Computed values

| Formula | Space group | Case | Method | Remark | Result |
|---|---|---|---|---|---|
| orthorhombic ZrSi2 | Cmcm | vacancy-mediated migration of La, on Si's site, paired with a Si vacancy, axes c < a < b | RPBE on r2SCAN geometries | not checked against measurements | solute–vacancy binding energy (positive = attractive) 2.47 eV |
| a-SiO2 surface at a coverage of 4.1 OH/nm² | - | band of the Si-O stretch of OH bonded to Hf and Si (one mode per cell) at the reacting site after the step O-H* + HfCl4 → O-HfCl3* + HCl, 1.5 nm² per periodic cell | PBEsol | not checked against measurements; one small patch, and a learned potential made the glass; the product may have lower forms; rough, from few k-points | sum of the two in-plane components of the infrared intensity per cell 150 km/mol |
| polar Pca21 HfO2 containing 6.25 Y atoms per 100 cation sites and 1.56 compensating vacancies per 100 O sites (dopants successively filling adjacent cation sheets normal to [001]) | - | mechanically free, Hf30Y2O63 cell, lowest of the unconstrained pathways found for reversing the polarization of 32 formula units | PBEsol | not checked against measurements | energy barrier to polarisation reversal, ΔE_b 51.8 meV per formula unit |
| orthorhombic Sb2Se3 | - | H_i, best-case growth conditions for incorporation, μ_H = -0.71 eV with the elemental standard state as zero | r2SCAN+rVV10 with HSE06 band edges | a lower state may be missing; not checked against measurements | energy of formation for net charge +1 with the electron chemical potential at the VBM 0.34 eV; energy of formation for net charge -1 with the electron chemical potential at the VBM 2.25 eV; energy of defect formation with the Fermi level at the gap centre 1.05 eV |
| Pca2_1 ZrO2(001) ferroelectric capacitor with RhAl(110) top and bottom electrodes in short circuit | - | 8 cation layers thick, CsCl-type RhAl strained to match the film, abrupt interfaces, single domain, polarization referenced to cubic fluorite | PBEsol on r2SCAN+rVV10 geometries | not checked against measurements | normal component of the electric field within the film (negative if directed against the polarisation) 2.7 MV/cm |
| Sb_5 supported on the 0.5 ML (2×1) phase of O chemisorbed in the threefold hollows of W(110) | - | unreacted with the surface | PBEsol | the same calculation in r2SCAN+rVV10 missed its lab check; the flat form isn't level | heaped or upright minus flat-lying energy difference 1.02 eV |
| tetragonal SrTiO3 | - | Ru_Ti, N↑ − N↓ equivalent to 2 μB at q = +2 and 3 μB at q = +1 | HSE06 + one-dimensional multiphonon theory | the carrier changes its orbital on the way; depends on the cell's size; may include a distortion of the host itself; from an extrapolated curve; such values missed their lab check badly, and real capture can be far faster | direct nonradiative multiphonon hole capture cross section at T = 300 K, initial charge state +1 7.6e-17 cm²; direct nonradiative multiphonon hole capture cross section at T = 150 K, initial charge state +1 8.7e-17 cm²; direct nonradiative multiphonon hole capture cross section at T = 450 K, initial charge state +1 7.2e-17 cm²; C_p (300 K, direct multiphonon capture, defect charge q = +1 before capture) 5e-10 cm³/s; thermal activation energy of σ_p near 300 K, hole capture by the defect in charge state +1 0.00 eV |
| F⁻-induced Ge-Ge bond breaking in Ge(GeH3)(OH)2-GeH3 (a germanium cluster model) in water | - | +1 explicit H2O, [etchant] = 1 M, associative route | PBE0-D3(BJ)/SMD//B3LYP-D4 | this method missed its lab check; the change with temperature is unreliable; with so few waters the barrier may be far off; ωB97M-V's barriers for Ge and SiGe are far above those from measured etch rates | lg(k/s⁻¹) per bond from Eyring theory at 80 °C and c(etchant) = 1 mol/L 0.3 |
| HfZrO4 | Pc | Rh on Hf's site, polar orthorhombic phase, Hf and Zr in alternate (001) planes, charge 0, spin 1/2, about C1 symmetry, nucleus: Zr with 7 O at 2.06 to 2.29 Å, 3.62 Å from the atom with the most spin | DD-PBE0 on HSE06 geometries | not checked against measurements | quadrupolar coupling constant of ⁹¹Zr 16.3 MHz |
| transition state (TS) of the gas-phase silylation Ta(N(CH3)2)5 + SiH2Cl2 → Ta(N(CH3)2)4(SiHCl2) + HN(CH3)2 | - | singlet pathway, elementary step 1 of 2 | ωB97X-D3(BJ) | - | r_Ta–N (bond cleaved in the reaction) 2.22 angstrom; Mayer bond order (MBO) of the Ta–N bond cleaved during the reaction 0.57; r_H–Si (bond cleaved in the reaction) 1.82 angstrom; Mayer bond order (MBO) of the H–Si bond cleaved during the reaction 0.76; distance between the Ta and Si atoms that become bonded in the reaction 4.33 angstrom; Ta-Si MBO (bond formed on reaction) 0.00 |
| transition state 4 for NH3-aided hydrolytic Si-N bond scission in Si(NHSiH3)2(NH2)-NHSiH3, a cluster model of SiN_x, in water | - | 3 further explicit waters, etchant at 1 mol/L, associative path; at this point: H transfer | ωB97M-V/SMD//B3LYP-D4 | - | Wiberg bond order (WBO) of the silicon–nitrogen bond to the leaving group 0.39; intrinsic atomic orbital (IAO) charge on the Si center 1.71 e; IAO partial charge of the leaving nitrogen atom -0.95 e |
| monoclinic ZrO2 | P21/c | nearest-neighbor Sr_Zr–Vac_O pair, charge +1, spin 1/2, on the O site with 3 Zr at a mean 2.09 Å, about C1 symmetry, nucleus: O with 3 Zr at 2.04 to 2.11 Å, 2.7 Å from the atom with the most spin | HSE06 | this charge is never the stable one | p contribution to the site's PAW-sphere spin magnetisation 0.017 electrons |